Calculated properties

r²SCAN+U predicts that NaFeAs2O7 in P21/c, monoclinic has a bulk modulus of 67 GPa.

r2SCAN meta-GGA predicts that ThPd5 in P6/mmm has a bulk modulus of 161 GPa.

r2SCAN meta-GGA gives Sr12GdBi11Cu12S36 in Pm, monoclinic a bulk modulus of 53 GPa.

GGA-PBEsol predicts that Sr3NTe in Pm-3m, cubic has a bulk modulus of 42 GPa.